Simulation summary

compound	space group	theory	result
CuCl2·2H2O	Pmna	r2SCAN+U+rVV10	number of 3p electrons per chlorine atom in filled states 5.6; mean energy of the filled chlorine 3p states measured from the valence band edge -1.39 eV
Sr4AsS2Cl	I4/mmm	r2SCAN+rVV10	number of 3p electrons per chlorine atom in filled states 5.7; mean energy of the filled chlorine 3p states measured from the valence band edge -5.55 eV
LaBi3V4O16	C222	r2SCAN	number of 5d electrons per lanthanum atom in filled states 1.1; mean energy of the filled lanthanum 5d states measured from the valence band edge -2.78 eV; number of 4f electrons per lanthanum atom in filled states 0.2; mean energy of the filled lanthanum 4f states measured from the valence band edge -1.88 eV; number of 6s electrons per bismuth atom in filled states 1.8; mean energy of the filled bismuth 6s states measured from the valence band edge -7.59 eV
La3Rh2In3Ge	P-62m	r2SCAN	number of 4p electrons per germanium atom in filled states 2.8; centroid of the occupied Ge 4p PDOS (E_F = 0) -3.23 eV
CuFe2(P2O7)2	P2_1/c	r2SCAN+U	number of 2p electrons per oxygen atom in filled states 5.1; mean energy of the filled oxygen 2p states measured from the valence band edge -3.45 eV
C23H38N2O	C2	r2SCAN+rVV10	number of 2p electrons per nitrogen atom in filled states 3.4; mean energy of the filled nitrogen 2p states measured from the valence band edge -4.73 eV
CaScAlSiO6	P2_1/c	r2SCAN	number of 2p electrons per oxygen atom in filled states 5.2; mean energy of the filled oxygen 2p states measured from the valence band edge -2.10 eV
Sc2GeP	R-3m	r2SCAN	number of 3p electrons per phosphorus atom in filled states 4.0; centroid of the occupied P 3p PDOS (E_F = 0) -2.84 eV